Computed values

α-Si3N4, bismuth atom occupying a silicon lattice site, on the 6c site with 4 N neighbours at a mean 1.74 Å / DFT (r2SCAN) / nearest-neighbor Bi-N distance (charge state -4): 2.36 Å / Bi off-site displacement, q = -4: 1.95 Å / nearest-neighbor Bi-N distance (charge state -5): 2.45 Å / Bi off-site displacement, q = -5: 2.00 Å
hexagonal BN, bismuth atom occupying a boron lattice site / DD-RSH-CAM / nearest-neighbor Bi-N distance (charge state +1): 2.06 Å / Bi off-site displacement, q = +1: 0.99 Å / nearest-neighbor Bi-N distance (charge state 0): 2.05 Å / Bi off-site displacement, q = 0: 0.90 Å / nearest-neighbor Bi-N distance (charge state -2): 2.11 Å / Bi off-site displacement, q = -2: 1.12 Å
GaAl7N8 (space group Cm), bismuth atom occupying a gallium lattice site, an ordered alloy / DFT (r2SCAN) / nearest-neighbor Bi-N distance (charge state -1): 2.25 Å / Bi off-site displacement, q = -1: 0.27 Å
InAl7N8 (space group Cm), bismuth atom occupying an indium lattice site, an ordered alloy / hybrid DFT (HSE06) / nearest-neighbor Bi-N distance (charge state +2): 2.05 Å / Bi off-site displacement, q = +2: 0.01 Å / nearest-neighbor Bi-N distance (charge state +1): 2.12 Å / Bi off-site displacement, q = +1: 0.04 Å / nearest-neighbor Bi-N distance (charge state 0): 2.17 Å / Bi off-site displacement, q = 0: 0.09 Å
wurtzite AlN (space group P63mc), bismuth atom occupying an aluminum lattice site / hybrid DFT (HSE06) / nearest-neighbor Bi-N distance (charge state +2): 2.06 Å / Bi off-site displacement, q = +2: 0.01 Å / nearest-neighbor Bi-N distance (charge state +1): 2.16 Å / Bi off-site displacement, q = +1: 0.01 Å / nearest-neighbor Bi-N distance (charge state 0): 2.22 Å / Bi off-site displacement, q = 0: 0.07 Å